We ran r2SCAN+rVV10 on YAlI6 in P-1, triclinic and found that its magnetic moment is 0.0 μB per atom.